Calculated properties

Task: estimate the revPBE result for MoAu (R-3m) (remark: doubtful: it includes the strain energy of another functional's geometry).
Answer: energy of mixing from Mo and Au in the Im-3m structure 601.1 meV/atom